Calculated properties

| Compound | Space group | Method | Energy of mixing from NiSn2 and NiGe2 in the Fm-3m structure [meV/atom] |
|---|---|---|---|
| NiSnGe | F-43m | LDA | 40.27 |